Simulation summary

FeVB2O6 in R32 by DFT (HSE06) → HSE06 starting-point band gap for G0W0 2.49 eV
CuLiO2 in Fd-3m, start: HSE06 by DFT (HSE06) → HSE06 starting-point band gap for G0W0 1.99 eV
Cu2ZnMn(AsO4)2 in C2/m, start: HSE06 by DFT (HSE06) → HSE06 starting-point band gap for G0W0 1.58 eV
SnMnZn2Cu2O6 in Pm, start: HSE06 by DFT (HSE06) → HSE06 starting-point band gap for G0W0 1.77 eV
GaV2O6 in Cm by DFT (HSE06) → HSE06 starting-point band gap for G0W0 1.87 eV
Cu3CdMnAsO6 in C2, start: HSE06 by DFT (HSE06) → HSE06 starting-point band gap for G0W0 1.80 eV
MnPoO3 in Pnma, start: HSE06 by DFT (HSE06) → HSE06 starting-point band gap for G0W0 3.27 eV
CrSeI in Pmmn, start: HSE06 by DFT (HSE06) → HSE06 starting-point band gap for G0W0 0.94 eV
MoFe3O6 in R-3, start: HSE06 by DFT (HSE06) → HSE06 starting-point band gap for G0W0 0.86 eV
Ni2Sn3O8 in R-3m, start: HSE06 by DFT (HSE06) → HSE06 starting-point band gap for G0W0 3.92 eV
AgCO2F2 in P21/c, start: HSE06 by DFT (HSE06) → HSE06 starting-point band gap for G0W0 2.79 eV
nickel tellurite in R-3, start: HSE06 by DFT (HSE06) → HSE06 starting-point band gap for G0W0 3.98 eV
calcite-type VBO3 in R-3c, start: HSE06 by DFT (HSE06) → HSE06 starting-point band gap for G0W0 2.83 eV
MoInO3 in R3c, start: HSE06 by DFT (HSE06) → HSE06 starting-point band gap for G0W0 1.37 eV
Fe9O10 in P-1 by DFT (HSE06) → HSE06 starting-point band gap for G0W0 1.72 eV
Ag2CuSO4F2 in Cm, start: HSE06 by DFT (HSE06) → HSE06 starting-point band gap for G0W0 3.49 eV
Cu2ZnO4 in Fd-3m, start: HSE06 by DFT (HSE06) → HSE06 starting-point band gap for G0W0 1.57 eV
VMg5O6 in C2/m, start: HSE06 by DFT (HSE06) → HSE06 starting-point band gap for G0W0 3.25 eV
CdInSnMoO6 in R3, start: HSE06 by DFT (HSE06) → HSE06 starting-point band gap for G0W0 0.98 eV